Calculated properties

beta-brass (CuZn), (110) surface plane | r2SCAN | work function 4.78 eV
YIr2B2C (112) [I4/mmm, tetragonal] | r2SCAN | work function 4.52 eV